DFT results

1. PdIn₂Ga₃ (P6₃/mmc): r2SCAN bare plasma frequency ωpl 7.01 eV, rms Fermi velocity ⟨v_F²⟩^(1/2) 10.8 ×10⁵ m/s, λ × ρ0 11.4 ×10⁻¹⁶ Ω m², ħω_p,min 5.58 eV, Drude plasma energy (maximum over directions) 7.63 eV, resistivity–mean free path product along the best axis 10.0 ×10⁻¹⁶ Ω m²